Compound & System & Method & Remark & Result \\
\hline
antiparallel bilayer of GaSe-type AlSe on GaSe with its upper layer shifted 5/6 of the cell's long diagonal from AbbA AccA stacking & sites lettered from the bottom, anions in capitals, strained to a common lattice, AbbA BaaB is at 1/3 & r2SCAN+rVV10 & not checked against measurements & E − E(AbbA BaaB) 39.72 meV per unit cell; vertical distance between the nearest atomic planes of adjacent layers 3.696 Å; electrostatic potential offset between vacuum plateaus (top minus bottom) 22.0 mV \\
Ag at the Σ3(112)[1-10] symmetric tilt GB in fcc Ir & solute coverage of 1.38 nm⁻² & PBEsol & the same calculation in r2SCAN missed its lab check & segregation energy at the most favorable segregation site, referenced to the lowest-energy bulk Ir site (negative means segregation is favorable) -0.44 eV \\
gaseous Mo(NH3)⁻ & sextet, in loosely held pieces, anion of: amminemolybdenum & ωB97X-D3(BJ) & - & Hirshfeld charge on Mo -0.88 e; Hirshfeld spin density on Mo 4.98 \\
amorphous In-Ga-Zn oxide (In:Ga:Zn = 10:1:1) & O atom (bonded to 3 In and 1 Zn; 3.31 Å from the defect) at an O vacancy (charge 0; the missing O was bonded to 4 In; nearest metals In at 1.7 Å, In at 2.0 Å, In at 2.5 Å, In at 2.9 Å and Zn at 3.7 Å) & HSE06 on r2SCAN geometries & such values missed their lab check; a learned potential made the glass & oxygen-17 quadrupolar coupling C_Q -1.60 MHz \\